formula & system & theory & remark & free-surface segregation energy from a substitutional site in bulk NiAl (negative if bound) (solute on the Ru fracture surface) [eV] \\
\hline
Cu substituting for Ni at the coincidence interface of NiAl(110) with Ru(0001) & one solute atom per 0.93 nm², matched at 8:15 surface cells, rotated by 30°, Ru strained by -0.2% and -2.2% & r2SCAN meta-GGA & not checked against measurements; an idealized interface, with no sites tried inside the Ru; the conductor would break within itself first & 0.92 \\